Simulation summary

With r2SCAN+rVV10, we obtain for a cluster of 2 Mo atoms on Si(100)-(2×1) whose dimers each bear one NH<sub>2</sub> group and one H atom, with the NH<sub>2</sub> groups confined to one side of the row (energetically lowest form found, including reactive binding to the surface) (remark: may include a change of the surface itself; an atom lies within the surface; the lowest form lies wholly beneath the top layer; it reacts with the surface, and a lower structure may well be missing) a shortest distance to a surface Si atom of 2.46 Å.